First-principles data

Q: What does DFT-PBEsol give for chalcopyrite As<sub>2</sub>GeZn?
A: The lattice constant a is 5.660 Å and the lattice constant c is 11.20 Å.
In the lab, it shows a = 5.672, c = 11.153 Å (chalcopyrite, 298 K).

Q: What does HSE06@PBE give for a CO<sub>4</sub>Sn(100) slab [I-4] (9.7 Å film)?
A: The ionization potential is 9.70 eV.

Task: estimate the PW91 result for a C<sub>2</sub>NbTa(11-20) slab [P-6m2] (9.1 Å film) (remark: doubtful: it includes the strain energy of another functional's geometry).
Answer: surface energy 2.47 J/m²

Task: estimate the DFT-PBE result for a neutral Cd vacancy in Cd2Sn3O8 [C2/m] (26-atom cell, from the pure elements).
Answer: defect formation energy 5.68 eV

Q: What does PBE+D3(BJ) give for a two-dimensional (2D) nanosheet of GaInSe<sub>2</sub> [P6<sub>3</sub>mc] (3 layers)?
A: The mean distance to the nearest neighbour is 2.572 Å, the height between the outermost atoms is 21.54 Å and the mean spacing of the layers is 8.207 Å.

Q: What does RPBE give for a substitutional cadmium impurity at the aluminum site (Cd<sub>Al</sub>) (site 2 of 2) in Al<sub>5</sub>GaN<sub>6</sub> [P31m] (6.67% Cd)?
A: The largest spin moment on one atom is 0.199 μB.

Q: What does PBE0@PBE give for a two-dimensional (2D) nanosheet of In<sub>2</sub>SeTe [R3m] (2 layers) (remark: doubtful)?
A: The electron affinity is 4.27 eV.

Task: estimate the DFT-PBE result for a hexagonal Si<sub>2</sub>W(0001) slab (13.3 Å film).
Answer: surface energy 1.90 J/m²

Task: estimate the DFT-r2SCAN result for a neutral Zn vacancy (site 3 of 5) in MgZn5O6 [P3m1] (36-atom cell, from the pure elements) (remark: doubtful: it includes the strain energy of another functional's geometry).
Answer: defect formation energy 6.11 eV

Q: What does DFT-r2SCAN give for a substitutional fluorine impurity at the oxygen site (F<sub>O</sub>) in a sheet of CdH<sub>2</sub>O<sub>2</sub> (1 in 14)?
A: The substitution energy is 1.12 eV.

Task: estimate the PBE+D3 result for As<sub>2</sub>OSi<sub>2</sub> [Cmc2<sub>1</sub>].
Answer: calculated band gap 1.07 eV

Q: What does MACE-MPA-0 (machine-learned potential) give for BiO<sub>2</sub>ScSe [Cmcm]?
A: The volume is 17.4 Å³ per atom.

Q: What does PBE0@PBE give for a HgP<sub>4</sub>(010) slab [P2<sub>1</sub>/c] (10.4 Å film)?
A: The electron affinity is 3.84 eV.

Task: estimate the r2SCAN+rVV10 result for the (110) surface of MoReS2Te2 [Imm2] (15.0 Å film) (remark: doubtful: it includes the strain energy of another functional's geometry).
Answer: surface energy 0.65 J/m²

Q: What does WC give for Fe<sub>2</sub>SeTe [P-6m2]?
A: The density of states within about 0.2 eV of the Fermi level is 0.997 states/eV per atom, the mean Fermi velocity is 2.882 10⁵ m/s, the spin polarisation near the Fermi level is -51.91 % and the largest spin moment on one atom is 2.477 μB.

Task: estimate the rSCAN result for a rock-salt NZr(001) slab [Fm-3m] (11.5 Å film).
Answer: density of states within about 0.2 eV of the Fermi level 0.337 states/eV per atom

Task: estimate the SevenNet-l3i5 (machine-learned potential) result for the neutral zirconium vacancy (V<sub>Zr</sub>) in C49 Si<sub>2</sub>Zr (30-atom cell, Si-rich).
Answer: defect formation energy 1.98 eV

Q: What does DFT-HSE06 give for GeO<sub>4</sub>Si [Pmn2<sub>1</sub>]?
A: The calculated band gap is 4.93 eV.

Task: estimate the PET-OMAD-S (machine-learned potential) result for a C<sub>2</sub>CrTi(11-20) slab [R-3m] (7.3 Å film).
Answer: surface energy 2.96 J/m²

Q: What does DFT-PBEsol give for a substitutional antimony impurity at the silicon site (Sb<sub>Si</sub>) in zinc-blende GeSi [F-43m] (1 in 27)?
A: The substitution energy is 0.88 eV.

Q: What does DFT-PBEsol give for the (111) surface of AuCu3-type YSn3 [Pm-3m] (13.4 Å film)?
A: The surface energy is 0.55 J/m².

Q: What does DFT-PBE give for the (100) surface of D022 TaAl3 [I4/mmm] (3.9 Å film)?
A: The surface energy is 2.00 J/m².

Q: What does r2SCAN+D3(BJ) give for a two-dimensional (2D) nanosheet of SSeZr [P3m1] (2 layers) (remark: doubtful)?
A: The ionization potential is 6.11 eV.

Task: estimate the PBE+D3(BJ) result for a two-dimensional (2D) nanosheet of HfSeTe [P3m1] (5 layers).
Answer: cleavage energy 0.48 J/m²